oxygen interstitial (O_i) in amorphous In-Ga oxide with In:Ga = 1:2, where the defect of charge 0 is a peroxide species, first O coordinated to Ga at 1.95 Å and In at 2.18 Å, second to In at 2.14 and 2.15 Å by HISS (remark: a learned potential made the glass; not checked against measurements, and a related check on crystals missed; a single hole may be bound too weakly; one site in one model; includes a lasting rearrangement of the glass) -> effective correlation energy U -1.56 eV
cristobalite-like germanium diselenide (I-42d, tetragonal), Cd(Ge) defect by r2SCAN+rVV10 with HSE06 band edges + a polaron self-interaction correction (remark: may be too deep; a charge may not be stable) -> transition level above valence band (0/-1) 0.95 eV, transition level below conduction band (0/-1) 1.43 eV, transition level above valence band (-1/-2) 1.02 eV, transition level below conduction band (-1/-2) 1.36 eV
silicon dioxide, Si knock-on, 180-atom α-quartz-type supercell at 0 K, primary knock-on atom with 4 bonded O neighbors, impulse tilted approx. 3° from [10-10] and 50° from the direction toward one of them, O atom at forward distance 4.0 Å and perpendicular distance 1.0 Å by r2SCAN molecular dynamics -> greatest kinetic energy of any other atom (after a recoil of 32.6 eV) 2.3 eV, greatest kinetic energy of any other atom (after a recoil of 35.7 eV) 2.5 eV, greatest kinetic energy of any other atom (after a recoil of 42.8 eV) 4.9 eV, greatest kinetic energy of any other atom (after a recoil of 51.4 eV) 7.9 eV, greatest kinetic energy of any other atom (after a recoil of 56.3 eV) 9.4 eV, greatest kinetic energy of any other atom (after a recoil of 61.6 eV) 10.8 eV
bixbyite In2O3 (Ia-3), N on O's site next to a vacancy of In, charge 0, spin 1, on the In site with 6 O at a mean 2.19 Å, about C1 symmetry, nucleus: In with 5 O at 2.12 to 2.16 Å, 3.42 Å from the atom with the most spin by DD-PBE0 on HSE06 geometries (remark: the isotropic part lacks core polarization) -> isotropic ¹¹⁵In hyperfine coupling a 25.2 MHz, axial ¹¹⁵In hyperfine coupling b (A∥ = a + 2b) 3.24 MHz
cubic boron nitride, nearest-neighbor Mg(B)–V(N) pair, lowest-energy structure taken separately for each charge by r²SCAN (remark: not checked against measurements) -> transition level above valence band (0/-1) 3.95 eV, pressure coefficient of the transition level's height above the valence band (0/-1) 2 meV/GPa, pressure coefficient of the transition level's depth below the conduction band (0/-1) 1 meV/GPa
Ta2C (P-3m1), dissolved Ca, rich limits set by the pure elements or spontaneous vacancies, ignoring other compounds by optB86b-vdW on r2SCAN geometries (remark: the same calculation in r2SCAN missed its lab check) -> equilibrium activation energy of diffusion by Ta vacancies, from its most stable site (Ta-rich) 8.18 eV, equilibrium activation energy of diffusion by Ta vacancies, from its most stable site (C-rich) 7.19 eV
amorphous oxide with a metal composition of In:Ga:Zn = 3:2:1, O atom (bonded to 2 In and 2 Ga; 3.22 Å from the defect) at interstitial H (charge -1; as H on metal; nearest metals Zn at 1.7 Å, Zn at 1.8 Å, Ga at 3.1 Å, Zn at 3.1 Å and Ga at 3.2 Å) by HSE06 on r2SCAN geometries (remark: such values missed their lab check; a learned potential made the glass; usually not the lowest form at this charge) -> quadrupole coupling C_Q of ¹⁷O 3.12 MHz
GaF3(01-12) with an extra GaF3 formula unit, reaction Ga(C2H5)* + 2 F* → GaF2(C2H5)(g) at the added Ga atom (originally bonded to 6 F), 2.01 nm² slab cell by r2SCAN+rVV10 (remark: not checked against measurements) -> desorption energy of the etch product 3.05 eV
zircon (ZrSiO4), nearest-neighbor F(O)–Y(Zr) pair, charge +1, spin 1/2, about C1 symmetry, nucleus: Zr with 8 O at 2.07 to 2.31 Å, 2.2 Å from the atom with the most spin by r2SCAN on HSE06 geometries -> quadrupole coupling eQVzz/h of ⁹¹Zr -16.2 MHz, net spin on the atom (in its Voronoi cell) -0.011 electrons
amorphous Ga-Zn oxide (Ga:Zn = 5:1), O atom (bonded to 3 Ga at 1.82 to 2.06 Å), defect-free, quenched sample 3 by HSE06 on r2SCAN geometries (remark: such values missed their lab check; a learned potential made the glass) -> quadrupole coupling C_Q of ¹⁷O 5.78 MHz
Ru2Si (Pnma, orthorhombic), unsupported nanowire of diameter 0.61 nm with its axis along [010], made, 9 atoms per unit cell, composition Ru6Si3, T = 300 K, transport along the wire axis by PBEsol on rescaled r2SCAN geometries (remark: not checked against measurements) -> ballistic conductance (Fermi level shifted by -0.2 eV) 2.95 G₀, ballistic conductance (Fermi level shifted by -0.1 eV) 2.75 G₀, ballistic conductance (Fermi level shifted by +0.1 eV) 4.16 G₀, ballistic conductance (Fermi level shifted by +0.2 eV) 3.14 G₀
O vacancy plus H close to the interface between orthorhombic-phase Hf0.5Zr0.5O2(100) and amorphous Al2O3, 0.0 Å into the a-Al2O3 from interface 1 by HISS (remark: one site in one model; a lower structure may be missing; the passivant doesn't stay bonded at the defect; its depth differs with its charge; not checked against measurements) -> passivation reaction energy (negative if exothermic) exchanging atoms with H2 molecules (Fermi level at mid-gap of orthorhombic Hf0.5Zr0.5O2) -0.99 eV